Simulation summary

Formula & Space group & System & Functional & Result & lab value \\
\hline
cadmium telluride & P4$_2$/mnm, tetragonal & - & r2SCAN meta-GGA & electron effective mass 0.10 m_e & CdTe (zincblende, F-43m): electron mass = 0.11 m_e (300 K) \\
ordered Cd$_{0.5}$Zn$_{0.5}$S$_{0.5}$Se$_{0.5}$ & R3m, rhombohedral & under +1.12% shear between [1$\bar{1}$00] and [0001] & PET-MAD-S 1.6 (machine-learned potential) & energy relative to the unstrained structure 0.168 meV per atom; σ$_{shear}$ 0.199 GPa & - \\
15R-zinc sulfide & - & +1.5% [0001] uniaxial strain, lateral dimensions fixed & DFT (PBEsol) & hole effective mass m$_h$* harmonically averaged over directions 0.420 m_e; energy relative to the unstrained structure 1.722 meV per atom; axial stress under uniaxial loading (tensile positive) 2.174 GPa & unstrained ZnS (phase not stated): hole mass = 0.59 m_e \\
FePdS$_2$ & P$\bar{6}$m2, hexagonal & pressure: 4 GPa & PBEsol+DMFT & calculated VBM–CBM gap 0.00 eV & - \\
NpRh$_2$Ge$_2$ & I4/mmm, tetragonal & (110)-plane biaxial strain: +1.5%, cell clamped out of plane & HSE06 hybrid DFT & total magnetic moment per atom 0.85 Bohr magnetons per atom & - \\
Ga$_4$AsBi$_3$ & P$\bar{4}$3m, cubic & - & DFT (PBEsol) & cell volume per atom 29.3 Å^3/atom & - \\
MgV$_3$O$_8$ & C2/m, monoclinic & - & HSE06 hybrid DFT & total magnetic moment per atom 0.08 Bohr magnetons per atom & - \\
La2YO2 & I4/mmm & +1.2% uniaxial strain along [100] & DFT (PBEsol) & cell volume per atom 28.1 Å^3/atom & - \\
Ru$_2$CoNiAl$_4$ & P4/mmm, tetragonal & P4/mmm chemical order, 33% hetero-pairs & DFT (PBEsol) & density of electronic states g(E) within roughly 0.4 eV on either side of the Fermi level 0.545 states/eV per atom; energy difference ΔE with respect to the P4/mmm arrangement having 100% dissimilar-atom pairs 30.04 meV per atom & - \\
Hf$_2$Ti$_2$Mn$_3$Ir & Pmmm, orthorhombic & -0.8% biaxial strain parallel to (100) & DFT (PBEsol) & a 3.094 Å; lattice parameter b 4.308 Å; c-axis length 8.605 Å; calculated density 11.72 g/cc; average nearest-neighbor distance ⟨d$_{NN}$⟩ 2.622 Å; shortest bond length from Mn to its first coordination sphere 2.580 Å & - \\
Sr$_2$CaNSb & Imma, orthorhombic & - & r2SCAN meta-GGA & cell volume per atom 26.4 Å^3/atom & - \\
C$_{14}$H$_{12}$N$_2$S$_4$ & P$\bar{1}$, triclinic & pressure: 2 GPa & DFT-LDA & hole effective mass m$_h$* harmonically averaged over directions 2.981 m_e & - \\